DFT results

We ran r2SCAN on AuPSr2 [Fm-3m, no. 225] and found that its lowest optical-branch frequency at the BZ center (negative for an imaginary mode) is 75.31 1/cm, its Tr(κ_L)/3 at 300 K is 1.486 W/m·K and its mean κ_lat of the monoisotopic crystal at T = 300 K is 1.488 W/m·K.
We ran PBEsol on CuLa3Se7Sn [P63, no. 173] (-4.5% uniaxial strain along [11-20], other dimensions held) and found that its lowest optical-branch frequency at the BZ center (negative for an imaginary mode) is 34.90 1/cm.
We ran PBEsol on O4SnZr [I41md, no. 109] and found that its lowest optical-branch frequency at the BZ center (negative for an imaginary mode) is 61.16 1/cm.
When BCaIr3 [Pm-3m, no. 221] is calculated with HSE06, the lowest optical-branch frequency at the BZ center (negative for an imaginary mode) is 81.03 1/cm.
We ran HSE06 on NNbS [Immm, no. 71] and found that its lowest optical-branch frequency at the BZ center (negative for an imaginary mode) is 139.5 1/cm.
We ran r2SCAN on Ge2LaPt2 [I4/mmm, no. 139] (on the lattice of LaFe2Ge2) and found that its lowest optical-branch frequency at the BZ center (negative for an imaginary mode) is 63.50 1/cm.
When TiNbMoCu [F-43m] (-1% biaxial strain in the (001) plane) is calculated with r2SCAN, the lowest optical-branch frequency at the BZ center (negative for an imaginary mode) is 169.8 1/cm.
When Fe7N2Zn [I4/mmm, no. 139] is calculated with r2SCAN, the lowest optical-branch frequency at the BZ center (negative for an imaginary mode) is 49.81 1/cm.
We ran r2SCAN on Ni5Ta [F-43m, no. 216] (-2.4% uniaxial strain along [111]) and found that its lowest optical-branch frequency at the BZ center (negative for an imaginary mode) is 101.4 1/cm.
We ran PBEsol on SrGe3Si [I4mm] and found that its lowest optical-branch frequency at the BZ center (negative for an imaginary mode) is 80.75 1/cm, its ab-plane electron-phonon resistivity at 300 K is 19.59 μΩ-cm, its phonon-limited resistivity along the c axis at 300 K is 153.0 μΩ-cm, its electron-phonon coupling strength λ is 1.131 and its electronic mean free path at T = 300 K is 4.447 nm.
We ran PBEsol on Al2MgSrZn [I-4m2, no. 119] and found that its lowest optical-branch frequency at the BZ center (negative for an imaginary mode) is 99.06 1/cm, its ab-plane electron-phonon resistivity at 300 K is 16.86 μΩ-cm, its phonon-limited resistivity along the c axis at 300 K is 12.16 μΩ-cm, its electron-phonon coupling strength λ is 0.363 and its electronic mean free path at T = 300 K is 9.611 nm.
We ran PBEsol on KHCl2 [C2/c] and found that its lowest optical-branch frequency at the BZ center (negative for an imaginary mode) is 24.16 1/cm, its average high-frequency dielectric constant is 2.348 and its directionally averaged long-wavelength refractive index is 1.532.
When Cu2Eu3Mg2P4 [P-3m1, no. 164] is calculated with MACE-MPA-0 (machine-learned potential), the lowest optical-branch frequency at the BZ center (negative for an imaginary mode) is 54.08 1/cm.
We ran PET-OMAD-S (machine-learned potential) on Mo2Ga2C [P63/mmc] and found that its lowest optical-branch frequency at the BZ center (negative for an imaginary mode) is 19.86 1/cm.
When Ga2Sc [P6/mmm, no. 191] is calculated with r2SCAN, the lowest optical-branch frequency at the BZ center (negative for an imaginary mode) is 45.00 1/cm.
We ran r2SCAN on Rb2K2CdBi2 [R-3m] and found that its lowest optical-branch frequency at the BZ center (negative for an imaginary mode) is 17.56 1/cm, its Tr(κ_L)/3 at 300 K is 0.612 W/m·K, its κ_lat ⊥ c at 300 K is 0.632 W/m·K, its κ_ph ∥ c at 300 K is 0.573 W/m·K and its mean κ_lat of the monoisotopic crystal at T = 300 K is 0.613 W/m·K.
We ran PET-OMat-S (machine-learned potential) on In2AlNSb2 [P3m1] and found that its lowest optical-branch frequency at the BZ center (negative for an imaginary mode) is 25.84 1/cm.
We ran r2SCAN on As2In5NP2 [R3m, no. 160] (at 2 GPa) and found that its lowest optical-branch frequency at the BZ center (negative for an imaginary mode) is 31.53 1/cm.
When WZ InP (+1.5% uniaxial strain along [1-100], other dimensions held) is calculated with PET-MAD-S 1.6 (machine-learned potential), the lowest optical-branch frequency at the BZ center (negative for an imaginary mode) is 54.84 1/cm.
We ran PBEsol on BaCaPdCd [R3m] and found that its lowest optical-branch frequency at the BZ center (negative for an imaginary mode) is 63.42 1/cm.
When Ba2Ag2Al [Immm] is calculated with r2SCAN, the lowest optical-branch frequency at the BZ center (negative for an imaginary mode) is 64.69 1/cm.
When AlV [Pmma, no. 51] is calculated with PBEsol, the lowest optical-branch frequency at the BZ center (negative for an imaginary mode) is -113.7 1/cm.
When K3MoNaO8W [P3m1, no. 156] is calculated with PBEsol, the lowest optical-branch frequency at the BZ center (negative for an imaginary mode) is -40.20 1/cm.
We ran rVV10 on Pt2SSe2Te [P3m1, no. 156] and found that its lowest optical-branch frequency at the BZ center (negative for an imaginary mode) is 33.34 1/cm.